At the DD-PBE0 on HSE06 geometries level, As on Si's site next to interstitial F in diamond cubic Si [Fd-3m] (charge +1, spin 1/2, about Cs symmetry, nucleus: Si with 1 F at 1.84 Å, 2 Si at 2.32 Å and 1 As at 2.40 Å, with the most spin) (remark: this charge is never the stable one; probably depends on the cell's size) shows a Voronoi atomic spin population ρ of 0.219 electrons. According to HSE06, Cl substituting for C (ClC) in 4H-SiC (4H polytype, charge +2, spin 1/2, on the hexagonal site of C, about Cs symmetry, nucleus: Si with 3 C at 1.83 Å, 1 Cl at 2.50 Å and 3 Si at 2.62 to 2.63 Å, with the most spin) has a Voronoi atomic spin population ρ of 0.316 electrons, a site-projected net spin of s character (PAW sphere) of 0.016 electrons, a l = 1 component of the spin population in the atom's PAW sphere of 0.135 electrons and a N_d↑ − N_d↓ in the atom's PAW sphere of 0.013 electrons.